Simulation summary

[PBEsol on rescaled r2SCAN geometries] tetragonal iridium oxide (IrO2) [P42/mnm], B bound to the Ir vacancy, B next to 3 O (remark: not checked against measurements): binding energy of interstitial B to the vacancy (positive if they attract, without zero-point energy) = 4.57 eV, binding energy of interstitial B to the vacancy (positive if they attract, with zero-point energy from r2SCAN) = 4.56 eV